Calculated properties

With rev-vdW-DF2, we obtain for H2 adsorbed on the Si-terminated (112) surface of tetragonal MoSi2 precovered with Si at 16.9 nm⁻² (A = 1.24 nm²) (remark: the surface itself rearranges; the layer rearranges into a lower form than its reference; the layer has a lower arrangement that the search missed) a d(H–H) in the adsorbate of 0.75 Å.
With rev-vdW-DF2, we obtain for H2 adsorbed on Si-precovered Ir(111) with 16.5 Si atoms per nm² (A = 1.03 nm²) (remark: the surface itself rearranges; the layer has a lower arrangement that the search missed; the layer is metastable) a d(H–H) in the adsorbate of 0.75 Å.
Calculations on H2 adsorbed on the Cu(111) surface with rev-vdW-DF2 yield a d(H–H) in the adsorbate of 0.75 Å.